First-principles data

* otherwise H-covered Si(001)-2×1 with rebonded SB steps, reaction SiH2Cl2(g) → SiHCl2* + H* (dissociative adsorption) at two neighbouring rebonded atoms at a step's foot (bare Si and bare Si), 4.73 nm² cell: transition-state theory on RPBE//r2SCAN+rVV10 (remark: r2SCAN+rVV10 missed its lab check on barriers; a barrierless path may exist) log10 of the rate of crossing the barrier in s⁻¹ (from the gas at 1 Torr, per free site, 400 °C) 0.3, log10 of the rate of crossing the barrier in s⁻¹ (from the gas at 1 Torr, per free site, 600 °C) 0.7, log10 of the rate of crossing the barrier in s⁻¹ (from the gas at 1 Torr, per free site, 800 °C) 1.1, log10 of the rate of crossing the barrier in s⁻¹ (from the gas at 1 Torr, per free site, 1000 °C) 1.3
* hydroxylated α-cristobalite SiO₂(101) (4.9 OH/nm², single silanols), etch step (*O)3Si(CF3) + H2O(g) → (*O)3Si(OH) + CHF3(g) (H2O replacing CF3), lateral cell size: 1.63 nm²: transition-state theory on rev-vdW-DF2//r2SCAN+rVV10 (remark: r2SCAN+rVV10 missed its lab check on barriers; a higher saddle may lie on the way) log10 of the rate of crossing the barrier in s⁻¹ (from the gas at 1 Torr, per free site, 25 °C) -14.9, log10 of the rate of crossing the barrier in s⁻¹ (from the gas at 1 Torr, per free site, 250 °C) -7.8, log10 of the rate of crossing the barrier in s⁻¹ (from the gas at 1 Torr, per free site, 600 °C) -3.9, log10 of the rate constant of crossing the barrier in s⁻¹ (from the adsorbed state, 25 °C) -12.5, log10 of the rate constant of crossing the barrier in s⁻¹ (from the adsorbed state, 250 °C) -2.2, log10 of the rate constant of crossing the barrier in s⁻¹ (from the adsorbed state, 600 °C) 3.3